[DFT (PBEsol)] Al₃IrRu₄Ti₂ [P4mm, No. 99]: C33 = 394.3 GPa, C44 = 103.1 GPa, ν (Hill average) = 0.284, polycrystalline P-wave velocity = 6.406 km/s, transverse sound velocity vt of the polycrystalline aggregate = 3.520 km/s, Debye temperature from elastic constants = 489.2 K
[DFT (PBEsol)] YCu₂ScO₄ [P-3m1, No. 164]: C33 = 331.8 GPa, C44 = 15.65 GPa, ν (Hill average) = 0.371, polycrystalline P-wave velocity = 6.187 km/s, transverse sound velocity vt of the polycrystalline aggregate = 2.800 km/s, Debye temperature from elastic constants = 391.7 K
[DFT (PBEsol)] CuCaGeH [P4/nmm, No. 129]: C33 = 74.92 GPa, C44 = 30.24 GPa, ν (Hill average) = 0.265, polycrystalline P-wave velocity = 4.505 km/s, transverse sound velocity vt of the polycrystalline aggregate = 2.548 km/s, Debye temperature from elastic constants = 341.8 K
[DFT (PBEsol)] Nb2Ni2GeSi [P4mm]: C33 = 344.2 GPa, C44 = 99.61 GPa, direction-averaged ωp = 3.809 eV, Drude ħω_p (ab-plane component) = 3.062 eV, ħω_p,c = 4.977 eV, mean ρ0 × λ over crystal directions = 11.15 10⁻¹⁶ Ω m²